- the aqueous oxidation of the Ge-H bond of GeH3-H by peracetic acid with HF, 3 further explicit waters, etchant at 1 mol/L, its parts already together, one-step oxidation: ωB97M-V/SMD//B3LYP-D4 (remark: this method missed its lab check) electronic energy of the reactant complex relative to the separated reactants -14.3 kJ/mol, electronic energy of the product complex relative to the separated reactants -421.8 kJ/mol
- Ti (space group P6₃/mmc), freestanding 1.86 nm thick membrane with (0001) surface orientation, made, 8 atomic layers, 300 K, current along [1-100]: DFT (r2SCAN) (remark: not checked against measurements; magnetic here, unlike the bulk, perhaps spuriously; functionals differ widely on its moments) ballistic conductance per width 12.9 G₀/nm, ballistic conductance per cross-sectional area 0.540 ×10¹⁵ S/m², ratio to the bulk's ballistic conductance per area 0.909, ratio to the bulk's conductivity (at the same constant relaxation time) 0.815, share of the ballistic conductance in the majority spin channel 58 %
- wurtzite AlN (space group P6₃mc), Ga_{Al}–B_{Al} center, charge +1, spin 1/2, about C1 symmetry, nucleus: N with 4 Al at 1.87 to 1.90 Å, 2.9 Å from the atom with the most spin, the higher in isotropic coupling's size of 2 such: hybrid DFT (HSE06) principal ¹⁴N hyperfine value (smallest in size) 1.41 MHz, principal ¹⁴N hyperfine value (middle in size) 1.42 MHz, principal ¹⁴N hyperfine value (largest in size) 8.09 MHz, core-polarization part of the isotropic ¹⁴N hyperfine coupling -2.05 MHz
- GaN(0001), with three F for every four top Ga atoms, ligand transfer F* + Hhfac → hfac* + HF, which hands hfac to a top Ga atom (originally bonded to 3 N and 3 F), 1.40 nm² cell: HSE06-D3(BJ)//r2SCAN+rVV10 (remark: r2SCAN+rVV10 missed its lab check on barriers; a higher saddle may lie on the way; other bonds change too; the polar slab has an unscreened field) activation barrier (from the adsorbed state) 0.31 eV, reverse barrier (from the adsorbed products) 0.93 eV, overall barrier (largest rise from any state to a later one, desorption included) 1.34 eV
- ordered Hf₀.₅Zr₀.₅O₂ (space group Pc), Si_{Hf}–Ga_{Hf} center, polar orthorhombic phase, Hf and Zr in alternate (001) planes, charge 0, spin 1/2, about C1 symmetry, nucleus: Zr with 7 O at 2.01 to 2.39 Å, 2.39 Å from the atom with the most spin: hybrid DFT (HSE06) (remark: a lower, rearranged state exists; the isotropic part is numerically unsure by about 3 MHz; the isotropic part lacks core polarization) principal ⁹¹Zr hyperfine value (smallest in size) 2.84 MHz, principal ⁹¹Zr hyperfine value (middle in size) 3.76 MHz, principal ⁹¹Zr hyperfine value (largest in size) 3.99 MHz
- Al₂MgO₄ spinel (space group Fd3̄m), point defect Sb_{Mg}: DFT (r2SCAN) unpaired electrons (charge +3) 0.0, unpaired electrons (charge +2) 1, unpaired electrons (charge +1) 0.0, unpaired electrons (charge 0) 1, unpaired electrons (charge -1) 0.0, local moment on the Sb atom (charge +2, in its PAW sphere) 0.21 μB
- 4H-SiC, S_{C}–N_{C} center, 4H polytype, charge 0, spin 1/2, on the hexagonal site of C and the quasi-cubic site of C, about Cs symmetry, nucleus: Si with 4 C at 1.88 to 1.90 Å, 2.75 Å from the atom with the most spin, mean of 2 alike: r2SCAN on HSE06 geometries (remark: probably depends on the cell's size) net spin on the atom (in its Voronoi cell) 0.060 electrons
- zinc-blende GaAs (space group F4̄3m), point defect Ptᵢ, charge +1, spin 1/2, about C1 symmetry, nucleus: As with 4 Ga at 2.41 to 2.47 Å, 3.93 Å from the atom with the most spin: DD-PBE0 on HSE06 geometries quadrupole coupling eQVzz/h of ⁷⁵As 26.6 MHz, net spin on the atom (in its Voronoi cell) 0.029 electrons
- bare Si0.5Ge0.5(100), with buckled dimers (p(2×2)), etch step (*Ge)(*GeCl)(*Si)SiCl → the surface without it + SiCl2(g) (SiCl2 leaving, with its neighbour's Cl; once the site has reacted with 1 Cl2), 1.22 nm² cell: HSE06-D3(BJ)//r2SCAN+rVV10 (remark: r2SCAN+rVV10 missed its lab check on desorption; for the first to leave a perfect terrace; one random arrangement of the alloy) reaction energy (to the separated products) 4.62 eV
- amorphous phase of In-Ga-Zn-O with 1:1:2 cation stoichiometry, O atom (bonded to 2 In and 1 Ga; 2.75 Å from the defect) at an O vacancy holding two H (charge 0; as two H on metals; the missing O was bonded to 2 In and 2 Zn; nearest metals Zn at 1.8 Å, In at 2.2 Å, In at 2.4 Å, Zn at 2.6 Å and Ga at 3.3 Å): HSE06 on r2SCAN geometries (remark: such values missed their lab check; a learned potential made the glass) quadrupole coupling C_Q of ¹⁷O 4.51 MHz
- the second intermediate in the aqueous oxidation of the Si-H bond of Si(SiH3)(SnH3)(OH)-H (a cluster model of SiGeSn) by peracetic acid, 3 further explicit waters, etchant at 1 mol/L, multistep oxidation; at this point: adduct: ωB97M-V/SMD//B3LYP-D4 Si-H Wiberg bond order (bond to the leaving group) 0.92, intrinsic atomic orbital charge on the central Si 0.58 e, intrinsic atomic orbital charge on the leaving H -0.14 e
- HfO₂ (hafnium oxide) (space group Pca2₁), point defect La_{Hf}, net spin 3 μB at charge +2 and 2 μB at charge +1: hybrid DFT (HSE06) (remark: the same atoms are lower as another defect; the spin is unsure; the host itself traps this carrier about as well) transition level above valence band (+2/+1) 0.39 eV, transition level below conduction band (+2/+1) 5.70 eV
- (111) face of bare nickel, ordered monolayer of the carboxylic acid C12H24O2 (R-COOH → RCOO* + ½ H2, R = undecyl), 3.85 molecules per nm², 1 per cell: r2SCAN+rVV10 on rev-vdW-DF2 geometries (remark: this kind of calculation missed its lab check; such changes were mostly too negative) change in work function on coating -1.16 eV
- formation of CH₃N(CH₂)NH₂* and H* from (CH₃)₂NNH₂* on the Mo(110) slab with Cp preadsorbed at a surface density of 2.3 nm⁻², 1.75 nm² cell: RPBE//rev-vdW-DF2 (remark: any barrier to entering the layer is left out) energy of the transition state relative to the gas-phase reactant 1.12 eV
- β-Si₃N₄(0001) terminated with 6.0 NH₂ and 6.0 NH groups per nm², reaction Al-N-H* + AlMe3 → Al-N-AlMe2* + CH4 (next cycle's ligand exchange; following N-H* + AlMe3 → N-AlMe2* + CH4 and then N-AlMe2* + NH3 → N-AlMe(NH2)* + CH4 and then N-AlMe(NH2)* + NH3 → N-Al(NH2)2* + CH4; the grafted Al is bonded to one N and two NH2 of the surface), 1.50 nm² cell: rev-vdW-DF2//r2SCAN+rVV10 (remark: not checked against measurements; other bonds change too) reaction energy (from the separated reactants to the separated products) -2.13 eV, reaction energy (from the separated reactants to the adsorbed products, before desorption) -2.31 eV, desorption energy of the gaseous product 0.18 eV
- amorphous phase of In-Ga-Zn-O with 3:1:2 cation stoichiometry, O atom (bonded to 3 In and 1 Zn; 3.95 Å from the defect) at interstitial H (charge -1; as a hydroxyl; nearest metals Ga at 2.3 Å, In at 2.6 Å, In at 2.8 Å, In at 2.8 Å and Ga at 3.0 Å): HSE06 on r2SCAN geometries (remark: such values missed their lab check; a learned potential made the glass; it may ionize in a larger cell; metals trap two of the electrons, and in HSE06 such forms are almost never as stable as charge +1) quadrupole coupling C_Q of ¹⁷O -3.53 MHz